O vacancy with added 2 F near the interface of HfO2/SiO2 on Si0.75Ge0.25(001) strained to Si, 0.1 Å from SiO2/Si0.75Ge0.25 interface 1 on the upper (001) face of Si0.75Ge0.25, within the amorphous SiO2; DFT-r2SCAN (remark: one site in one model; not checked against measurements); binding energy (positive if bound) relative to 2 separate atoms of interstitial F 6.5 Å into the Si0.75Ge0.25 (Fermi level at the VBM of Si0.75Ge0.25): 3.64 eV; binding energy (positive if bound) relative to 2 separate atoms of interstitial F 6.5 Å into the Si0.75Ge0.25 (Fermi level at mid-gap of Si0.75Ge0.25): 4.21 eV; binding energy (positive if bound) relative to 2 separate atoms of interstitial F 6.5 Å into the Si0.75Ge0.25 (Fermi level at the CBM of Si0.75Ge0.25): 4.09 eV